formula & symmetry & method & V/N [Å3/atom] \\
\hline
RhRbCs2O6 & Fm-3m, #225 & SevenNet-0 (machine-learned potential) & 21.4 \\
NiCoTi6 & P-6m2, #187 & r²SCAN & 15.5 \\